First-principles data

Q: What does PBEsol give for the band of the antisymmetric Ge-H stretch of GeH3 bonded to Si (mixed with the antisymmetric Ge-H stretch of GeH3 bonded to Ge; 2 modes per cell) at the reacting site after the step Ge2H6(g) → GeH3* + GeH3* (at neighbouring atoms of two dimers in one row (bare Si and bare Ge)) on otherwise H-covered Si(001)-2×1 (2.4 nm² cell) (remark: not checked against measurements; the product may have lower forms)?
A: The infrared intensity (per cell, field normal to the surface) is 0.8 km/mol.

Task: estimate the r2SCAN+rVV10 result for the band of the bend of OH bonded to Si (mixed with the antisymmetric Si-O stretch of OH bonded to Si; the 3rd highest in wavenumber of 4 such; one mode per cell) at the reacting site before the step O-H* + HfCl4 → O-HfCl3* + HCl on a-SiO2 (4.1 OH/nm²) (simulation cell of 1.5 nm²) (remark: not checked against measurements; one small patch, and a learned potential made the glass).
Answer: infrared intensity (per cell, field normal to the surface) 5.4 km/mol

Task: estimate the rev-vdW-DF2 result for the band of the symmetric Hf-Cl stretch of Cl bonded to Hf (one mode per cell) at the reacting site after the step Ge-H* + HfCl4 → Ge-HfCl3* + HCl on H–Ge(111) (one Ge–H bond per surface Ge) (simulation cell of 1.2 nm²) (remark: not checked against measurements; the product may have lower forms).
Answer: infrared intensity (per cell, field normal to the surface) 12 km/mol

Q: What does PBEsol give for the band of the O-H stretch of weakly hydrogen-bonded OH bonded to Hf (one mode per cell) at the reacting site after the step Mo(CO)6 → Mo(CO)5* + CO on hydroxylated monoclinic HfO2(-111) with terminal and bridging OH densities of 2.3 and 2.3 nm⁻² respectively (simulation cell of 1.3 nm²) (remark: not checked against measurements; the product may have lower forms)?
A: The infrared intensity (per cell, field normal to the surface) is 7.3 km/mol.

Task: estimate the PBEsol result for the band of the antisymmetric Si-N stretch of N bonded to two C and Si (one mode per cell) at the reacting site after the step N-H* + SiMe2(NMe2)2 → N-SiMe(NMe2)2* + CH4 on β-Si3N4(0001) with surface densities of 6.0 nm⁻² for NH2 and 6.0 nm⁻² for NH (simulation cell of 1.5 nm²) (remark: not checked against measurements; the product may have lower forms; rough, from few k-points).
Answer: infrared intensity (per cell, summed over both in-plane directions) 0.7 km/mol

Task: estimate the PBEsol result for the band of the bend of OH bonded to two Al (the highest in wavenumber of 4 such; one mode per cell) at the reacting site after the step O-H* + MoOCl4 → O-MoOCl3* + HCl on hydroxylated (0001) surface of α-Al2O3 at a bridging OH coverage of 15.3 nm⁻² (simulation cell of 1.4 nm²) (remark: not checked against measurements; the product may have lower forms).
Answer: infrared intensity (per cell, field normal to the surface) 15 km/mol

Q: What does rev-vdW-DF2 give for the band of the Ru-N stretch of NH2 bonded to N and Ru (mixed with the skeletal bend at NH bonded to N and two Ru; one mode per cell) at the reacting site after the step N2H4 → NHNH2* + H* (N2H4 dissociates at a bond to H) on Ru(0001) (clean) (simulation cell of 1.0 nm²) (remark: not checked against measurements; the product may have lower forms)?
A: The infrared intensity (per cell, field normal to the surface) is 0.2 km/mol.

Q: What does r2SCAN+rVV10 give for the band of the scissor of OH2 bonded to Al (the lower in wavenumber of 2 such; 2 modes per cell) on (0001) surface of AlN with three quarters of the outermost aluminum atoms bonded to OH and the remainder to H2O (simulation cell of 1.0 nm²) (remark: not checked against measurements; the slab has an unscreened polarization field; noisy force constants)?
A: The infrared intensity (per cell, field normal to the surface) is 32 km/mol.

Task: estimate the r2SCAN+rVV10 result for the band of the antisymmetric deformation of CH3 bonded to C (2 modes per cell) at the reacting site after the step EtSH → SEt* + H* (EtSH dissociates at a bond to H) on Mo(110) (clean) (simulation cell of 1.1 nm²) (remark: not checked against measurements; the product may have lower forms).
Answer: infrared intensity (per cell, field normal to the surface) 2.4 km/mol

Task: estimate the PBEsol result for the band of the bend of OH bonded to three Mg (6 modes per cell) at the reacting site after the step O-H* + MoO2Cl2 → O-MoO2Cl* + HCl on hydroxylated MgO(111), with 13.1 bridging OH per nm² (simulation cell of 0.9 nm²) (remark: not checked against measurements; the product may have lower forms; less sure, as it couples to atoms that were held).
Answer: infrared intensity (per cell, field normal to the surface) 5.5 km/mol